DFT results

crystal & symmetry & system & functional & result \\
\hline
Zn2Mg2La & I4/mmm & cell parameters taken from SrMg2Zn2 & r2SCAN meta-GGA & ρ0 × λ (∥ c) 14.67 10⁻¹⁶ Ω m² \\
RaNa4P2 & R-3m & -2% uniaxial strain parallel to [1-100] & r2SCAN meta-GGA & strain energy Es 2.060 meV atom⁻¹; uniaxial stress σ (positive in tension) -1.260 GPa \\
Al3AsSb2 & I-4m2 & (001) in-plane biaxial strain of -2.4% & r2SCAN meta-GGA & mean atomic volume 26.5 Å3/atom \\
AlBAs2 & P-4m2 & (001) in-plane biaxial strain of +0.5% & r2SCAN meta-GGA & strain energy Es 0.501 meV atom⁻¹; mean in-plane stress (negative in compression) 0.897 GPa \\